{"compound": "Sc6N5", "space_group": "C2/m", "system": "(131) surface, ending in Sc6N5 over Sc6N5", "method": "r2SCAN", "Δz of surface Sc (positive away from the slab center) [Å]": -0.05, "Δz of surface N (positive away from the slab center) [Å]": -0.04}
{"compound": "Ga2SnTe", "space_group": "I-42d", "system": "(101) surface, ending in half a plane of Ga over Te", "method": "r²SCAN+rVV10", "Δz of surface Ga (positive away from the slab center) [Å]": -0.76}
{"compound": "CeReB4", "space_group": "Pbam", "system": "(010)-oriented surface, terminated by 2 B, with Ce beneath", "method": "r2SCAN", "Δz of surface B (positive away from the slab center) [Å]": -0.14}
{"compound": "CsUVO6", "space_group": "P21/c", "system": "(100)-oriented surface, Cs-terminated, with O beneath", "method": "r2SCAN", "Δz of surface Cs (positive away from the slab center) [Å]": -0.37}
{"compound": "C5H3ClCuNS", "space_group": "P21/c", "system": "(10-1)-oriented surface, H-terminated, with SCl, H and C beneath", "method": "r²SCAN+rVV10", "Δz of surface H (positive away from the slab center) [Å]": 0.15}
{"compound": "TaW", "space_group": "Pm-3m", "system": "(110)-oriented surface, TaW-terminated, with TaW beneath", "method": "r2SCAN", "Δz of surface Ta (positive away from the slab center) [Å]": -0.05, "Δz of surface W (positive away from the slab center) [Å]": -0.06}
{"compound": "ilmenite lithium metaniobate", "system": "(10-14)-oriented surface, O-terminated, with 2 O beneath", "method": "r2SCAN", "Δz of surface O (positive away from the slab center) [Å]": -0.06}
{"compound": "GaAlSe3", "space_group": "Cc", "system": "(010) surface, ending in half a plane of Ga2Se2 over AlSe2", "method": "r²SCAN+rVV10", "Δz of surface Se (positive away from the slab center) [Å]": -0.15, "Δz of surface Ga (positive away from the slab center) [Å]": -1.14}